{"formula": "(10-1)-oriented Pr2NiTiO6 surface", "sg": "P21/c", "xc": "r2SCAN+U", "surface energy [J/m2]": 1.5}
{"formula": "scandium sulfate (Sc2(SO4)3)", "sg": "R-3", "xc": "r²SCAN", "density [g/cm³]": 2.52, "cohesive energy [eV/atom]": 5.25, "experiment": "density 2.579 g/cm³"}